DFT results

YBiTe$_3$ (space group R3m, rhombohedral)
functional: vdW-DF-cx
density: 6.77 g/cm³
energy above competing phases: 31 meV/atom
expt.: YBiTe3 (Bi2Te2S type, R-3m): density = 6.78 g/cm³ (directly measured density)

CsCuO2 (space group Cmcm)
functional: r2SCAN meta-GGA
density: 4.33 g/cm³
energy above competing phases: -76 meV/atom
cohesive energy: 3.71 eV/atom